{"compound": "methylated amorphous SiO₂ with 2.8 Si-CH₃/nm² and 1.4 OH/nm² (model of SiOCH)", "system": "reaction O-H* + Ru(EtCp)2 → O-Ru(EtCp)* + EtCpH (Ru(EtCp)2 = bis(ethylcyclopentadienyl)ruthenium) at a full inhibitor layer of (dimethylamino)trimethylsilane (bound by SiMe3(NMe2) + H* → SiC3H9* + C2H7N; 0.7 per nm²), surface cell area 1.45 nm², p = 10 Pa", "method": "transition-state theory on rev-vdW-DF2//r2SCAN+rVV10", "remark": "not checked against measurements; one patch of a glass that a learned potential made; the slab may have a lower form; with estimated vibrations", "Arrhenius activation energy of the surface reaction starting from the adsorbed state at 250 °C [eV]": 2.34, "log k (base 10, k in s⁻¹) for the surface reaction from the adsorbed state at 250 °C": -9.4, "lg(k_rev/s⁻¹), T = 250 °C": 7.7, "Arrhenius-form activation energy for release of the gaseous product from the surface at 250 °C [eV]": 1.31, "log10 of the rate coefficient for desorption of the gaseous product in s⁻¹ at 250 °C": 6.6, "log10 of the reaction probability per surface collision at 250 °C": -23.4}
{"compound": "β-Si₃N₄(0001) with 6.0 OH/nm² and 6.0 NH/nm²", "system": "reaction O-H* + HfCl4 → O-HfCl3* + HCl at a full inhibitor layer of bis(dimethylamino)dimethylsilane (bound by SiMe2(NMe2)2 + H* → SiC4H12N* + C2H7N; 2.0 per nm²), surface cell area 1.50 nm², p = 10 Pa", "method": "transition-state theory on HSE06-D3(BJ)//r2SCAN+rVV10", "remark": "not checked against measurements; the slab has a lower form; with estimated vibrations", "Arrhenius activation energy of the surface reaction starting from the adsorbed state at 250 °C [eV]": 1.37, "log k (base 10, k in s⁻¹) for the surface reaction from the adsorbed state at 250 °C": -0.1, "lg(k_rev/s⁻¹), T = 250 °C": 10.3, "log10 of the reaction probability per surface collision at 250 °C": -9.8}